First-principles data

r²SCAN+rVV10 predicts that Tm7P3S6 (space group P-31m, trigonal) (remark: 4f moments left out) has a net magnetic moment μ of 0.00 μB per atom.
r²SCAN+rVV10 gives NaCuTe (space group P213) a net magnetic moment μ of 0.00 μB per atom.
HSE06+D3 gives Pt2SbP7F24 (space group R3m, rhombohedral) a net magnetic moment μ of 0.00 μB per atom.
r2SCAN meta-GGA gives Y2HfMo2Ge4 (space group P2_1/c, monoclinic) a net magnetic moment μ of 0.00 μB per atom.
r2SCAN meta-GGA predicts that Ca2SiSe4 (space group Pnma, orthorhombic) has a net magnetic moment μ of 0.00 μB per atom.
r2SCAN meta-GGA predicts that Zn3(AsO4)2 (space group P2_1/c, monoclinic) has a net magnetic moment μ of 0.00 μB per atom.
r2SCAN meta-GGA gives Pd22Se3 (space group C222, orthorhombic) (remark: the magnetic order is undecided) a net magnetic moment μ of 0.21 μB per atom.
r2SCAN meta-GGA predicts that Ir3Pt5P3 (space group I4_1md, tetragonal) has a net magnetic moment μ of 0.00 μB per atom.
r2SCAN meta-GGA predicts that rock-salt YBi (space group Fm-3m, cubic) has a net magnetic moment μ of 0.00 μB per atom.
r2SCAN meta-GGA predicts that Ir4GaAl3 (space group P4/mmm, tetragonal) has a net magnetic moment μ of 0.00 μB per atom.
r2SCAN meta-GGA gives Ti3CdTlB4 (space group R3m, rhombohedral) a net magnetic moment μ of 0.00 μB per atom.
r2SCAN meta-GGA predicts that Sr2ZnSnN2 (space group P4mm) has a net magnetic moment μ of 0.00 μB per atom.
r²SCAN+rVV10 predicts that NaSn6Ge24TcTe32 (space group Cm, monoclinic) has a net magnetic moment μ of 0.00 μB per atom.
r2SCAN meta-GGA gives Ca2WTeO8 (space group Pnc2, orthorhombic) a net magnetic moment μ of 0.00 μB per atom.
r²SCAN+U+rVV10 predicts that TlNi2GeO3(AsO4) (space group P-3, trigonal) has a net magnetic moment μ of 0.00 μB per atom.
r²SCAN+rVV10 gives Ru2VIn (space group Fm-3m, cubic) a net magnetic moment μ of 0.00 μB per atom.
r²SCAN+rVV10 gives BaLa11 (space group P-3m1, trigonal) (remark: the magnetic order is undecided) a net magnetic moment μ of 0.01 μB per atom.
r2SCAN meta-GGA gives Ta5C3N (space group Cm, monoclinic) a net magnetic moment μ of 0.00 μB per atom.
r²SCAN+U gives MnIn2O4 (space group Fd-3m, cubic) a net magnetic moment μ of 0.00 μB per atom.
r2SCAN meta-GGA predicts that Zr2MnIr5B2 (space group P4/mbm, tetragonal) has a net magnetic moment μ of 0.00 μB per atom.
r2SCAN meta-GGA predicts that Cu2AlO2 (space group P-3m1, trigonal) has a net magnetic moment μ of 0.00 μB per atom.
r2SCAN meta-GGA gives Hf5Sb3As (space group P63/mcm) a net magnetic moment μ of 0.00 μB per atom.
r²SCAN+rVV10 predicts that RbPdGa4Ge2 (space group P4/mmm) has a net magnetic moment μ of 0.00 μB per atom.
r2SCAN meta-GGA predicts that Tl2UO4 (space group I4/mmm, tetragonal) has a net magnetic moment μ of 0.00 μB per atom.